Computed values

Calculations on the band of the O-H stretch of OH bonded to Si (one mode per cell) at the reacting site after the step (O)2Hf(NEtMe)2* + H2O → (O)2Hf(NEtMe)(OH)* + HNEtMe (earlier: Hf(NEtMe)4 binds at O-H and loses NEtMe as HNEtMe, then the grafted group loses NEtMe as HNEtMe to another O-H) on amorphous SiO2 with 4.1 OH per nm² (1.5 nm² cell) with rev-vdW-DF2 (remark: one small patch, and a learned potential made the glass; the product may have lower forms) yield an average length of the stretching bonds of 0.973 Å.